| Compound | Symmetry | Case | Functional | Remark | Result |
|---|---|---|---|---|---|
| yttrium scandium nitride YScN<sub>2</sub> | P-3m1, no. 164 | neutral nitrogen vacancy (next to 3 Sc and 3 Y), 48-atom cell, μ<sub>i</sub> = μ<sub>i</sub>(pure element) | PET-OMat-S (machine-learned potential) | - | formation energy E<sub>f</sub> 3.22 eV |
| SrGa<sub>2</sub>O<sub>4</sub> (strontium gallate) | Ama2, no. 40 | nitrogen incorporated on the oxygen sublattice (site 1 of 3), 1/24 substitution | r2SCAN | - | cell spin magnetic moment 1 μB; maximum local spin moment 0.657 μB |
| francium nickel fluoride Fr<sub>2</sub>NiF<sub>6</sub> | Fm-3m, no. 225 | neutral hydrogen in an interstitial position, calculated in a cell of 36 atoms | rMS-RPBEl | - | cell spin magnetic moment 1.002 μB; maximum local spin moment 0.379 μB |
| calcium magnesium sulfide Ca<sub>2</sub>MgS<sub>3</sub> | Immm, no. 71 | (010) slab, 13.8-Å-thick slab | r2SCAN | - | electron affinity 2.00 eV |
| BaRu4Sb12 | Im-3 | Pt substituting for Ru, 1 in 8 | PBEsol | - | ΔE<sub>sub</sub> -1.42 eV |
| Cr<sub>7</sub>Co intermetallic | P4/mmm, no. 123 | dopant pair: middle | PBEsol+DMFT | - | max. long-lived d moment (PM state) 1.024 μB; largest instantaneous d-shell moment m<sub>inst</sub> 2.152 μB |
| Y6RuI10 | P-1 | neutral Ar interstitial, 34-atom cell, from the pure elements | PBEsol | - | formation energy E<sub>f</sub> 1.01 eV |
| YAP (yttrium orthoaluminate) | - | molybdenum incorporated on the aluminum sublattice, 1/8 substitution | PBEsol | doubtful | calculated widest band gap in the vicinity of the Fermi level 2.688 eV |